Calculated properties

CoBr₃ (cobalt tribromide) (space group #12)
functional: r2SCAN+rVV10
Voigt–Reuss–Hill shear modulus: 15.38 GPa
VRH-averaged elastic modulus E: 38.62 GPa
Poisson's ratio νH in the Hill approximation: 0.255

SrMnF6 (space group P312)
functional: vdW-DF-cx
magnetic moment: 0.38 Bohr magnetons per atom